First-principles data

Ga5N2PAs2 (R3m, No. 160), -0.8% equibiaxial strain in (0001) | DFT-PBEsol | density of states within about 0.2 eV of the Fermi level: 0.056 states/eV per atom | energy relative to the unstrained cell: 1.320 meV/atom | mean in-plane stress, positive in tension: -1.551 GPa